DFT results

According to PET-OMat-S (machine-learned potential), In3PAsSb (No. 156) (remark: without LO-TO splitting) has a top optical phonon of 287 cm-1.
At the PBEsol level, Sr2ZrNi3Sb4 (No. 115) (remark: without LO-TO splitting) shows a top optical phonon of 226 cm-1.
According to PET-OMAD-S (machine-learned potential), Ca3In2Ge4 (No. 12) (remark: without LO-TO splitting) has a top optical phonon of 219 cm-1.
At the SOGGA level, RuNiPtGa (No. 216) (remark: without LO-TO splitting) shows a top optical phonon of 207 cm-1.
According to MACE-MPA-0 (machine-learned potential), CdBi2O6 (No. 162) (remark: without LO-TO splitting) has a top optical phonon of 560 cm-1.
At the PET-MAD-S 1.6 (machine-learned potential) level, Ba2CdF6 (No. 139) (remark: without LO-TO splitting) shows a top optical phonon of 458 cm-1.
At the PBEsol level, Ag3Cu3Ga2 (Pmmm) (remark: without LO-TO splitting) shows a top optical phonon of 206 cm-1.
At the r2SCAN level, Sr2UMgO6 (Fm-3m) (remark: without LO-TO splitting) shows a top optical phonon of 805 cm-1.
At the MACE-MPA-0 (machine-learned potential) level, V3Co2 (No. 15) (remark: without LO-TO splitting) shows a top optical phonon of 194 cm-1.
According to PET-OMat-S (machine-learned potential), V5CrFe4 (P4/mmm) (remark: without LO-TO splitting) has a top optical phonon of 329 cm-1.
At the PBEsol level, IrAsTe (No. 31) (remark: without LO-TO splitting) shows a top optical phonon of 272 cm-1.
According to PBEsol, silicon (Si) (No. 12) (+2.4% biaxial strain in the (010) plane) (remark: without LO-TO splitting) has a top optical phonon of 508 cm-1. Experiment gives unstrained Si (diamond, Fd-3m) a highest zone-centre phonon of 519.5 cm⁻¹ (Raman).
At the PET-MAD-S 1.6+D3(BJ) (machine-learned potential) level, CuBGe4N4 (No. 215) (remark: without LO-TO splitting) shows a top optical phonon of 1149 cm-1.
According to PBEsol, Pb2AlBiO6 (No. 225) (remark: without LO-TO splitting) has a top optical phonon of 718 cm-1.
At the rev-vdW-DF2 level, Y2SSe2 (No. 160) (remark: without LO-TO splitting) shows a top optical phonon of 264 cm-1.
According to SevenNet-l3i5 (machine-learned potential), Pb4Zn2S3Se3 (C2/m) (remark: without LO-TO splitting) has a top optical phonon of 237 cm-1.
According to PBEsol, CdSiAsN (I212121) (remark: without LO-TO splitting) has a top optical phonon of 885 cm-1.
According to WC, Mg2GeTe4 (I-42m) (remark: without LO-TO splitting) has a top optical phonon of 259 cm-1.
At the PET-OMat-S (machine-learned potential) level, Al3Cu7 (Cm) (remark: without LO-TO splitting) shows a top optical phonon of 332 cm-1.
According to PET-MAD-S 1.6 (machine-learned potential), NbAuIn (No. 194) (remark: without LO-TO splitting) has a top optical phonon of 183 cm-1.
According to PET-OMat-S (machine-learned potential), Sc4PtZnAlGa (No. 160) (remark: without LO-TO splitting) has a top optical phonon of 291 cm-1.
According to MACE-MPA-0 (machine-learned potential), LuSc2ZnN (No. 123) (remark: without LO-TO splitting) has a top optical phonon of 399 cm-1.
At the PBEsol level, UFe3B2 (No. 191) (+3% biaxial strain in the (0001) plane) (remark: without LO-TO splitting) shows a top optical phonon of 678 cm-1.
According to r2SCAN, Gd2Zn2Cu (No. 12) (remark: doubtful: it relaxed to a cell whose proportions differ from the given one's by over 8%; without LO-TO splitting) has a top optical phonon of 201 cm-1.
According to SevenNet-l3i5 (machine-learned potential), RbKSc2As2O (I4mm) (remark: without LO-TO splitting) has a top optical phonon of 309 cm-1.
At the PBEsol level, TiCo6Si5 (No. 65) (remark: without LO-TO splitting) shows a top optical phonon of 423 cm-1.
At the PBEsol level, Ta3SiC (No. 63) (remark: without LO-TO splitting) shows a top optical phonon of 748 cm-1.
At the r2SCAN level, InAlSb2 (No. 160) (-1% biaxial strain in the (0001) plane) (remark: without LO-TO splitting) shows a top optical phonon of 314 cm-1.
According to PBEsol, Mn5Co (No. 189) (remark: without LO-TO splitting) has a top optical phonon of 298 cm-1.
According to PET-OMat-S (machine-learned potential), Ta2Pd4Au3 (No. 12) (remark: without LO-TO splitting) has a top optical phonon of 186 cm-1.
According to LDA, Fe3Pt4Ga (No. 47) (remark: without LO-TO splitting) has a top optical phonon of 248 cm-1.
At the LDA level, titanium monoselenide (TiSe) (No. 194) (on the lattice of TiPo) (remark: without LO-TO splitting) shows a top optical phonon of 127 cm-1.